Computed values

formula & case & functional & remark & quadrupole coupling C_Q of ⁶⁷Zn [MHz] \\
\hline
indium zinc oxide (amorphous, 1 In per 5 Zn) & Zn atom (bonded to 5 O; to 4 O without the defect; 2.41 Å from the defect) at interstitial H (charge +1; as a hydroxyl; nearest metals Zn at 2.4 Å, Zn at 2.4 Å, Zn at 2.5 Å, Zn at 2.8 Å and Zn at 2.8 Å) & HSE06 on r²SCAN geometries & such values missed their lab check; a learned potential made the glass & -12.5 \\
gallium zinc oxide (amorphous, 1 Ga per 1 Zn) & Zn atom (bonded to 5 O at 1.95 to 2.33 Å), pristine, quenched model 6 & LAK on r²SCAN geometries & such values missed their lab check; a learned potential made the glass & 16.5 \\